| Crystal | Space group | Method | Result |
|---|---|---|---|
| tetragonal Mg1 Se5 Sn4 | I4/m, No. 87 | PBEsol | elastic stiffness c44 15.27 GPa; VRH Poisson's ratio 0.280 |
| orthorhombic Co1 Cu1 Se4 Sn1 | Imma, No. 74 | r²SCAN+rVV10 | calculated minimum direct band gap 0.283 eV |
| tetragonal Ge4 Ni2 V1 Zr1 | P4mm, No. 99 | SevenNet-l3i5 (machine-learned potential) | E_form -0.4 eV/atom |
| Ti4Fe2IrRh | P4/mmm | r2SCAN | magnetization M 0.2 μ_B/atom |